Computed values

[PW91] rhombohedral Hf3 O14 Y4 Zr1 (space group R-3m, #166) (remark: doubtful: it includes the strain energy of another functional's geometry): ΔE_mix vs. Fd-3m Y2Hf2O7 and Fd-3m Y2Zr2O7 = 0.155 meV atom⁻¹